formula; case; theory; remark; ¹⁷O C_Q [MHz]; electric-field-gradient (EFG) asymmetry η
amorphous multicomponent oxide with In, Ga and Zn cations in a mole ratio of 1:2:1; O atom (bonded to 2 Ga and 1 Zn at 1.91 to 1.92 Å), no defects, quench #1; DFT-r2SCAN; "such values missed their lab check; a learned potential made the glass"; 3.01; 0.50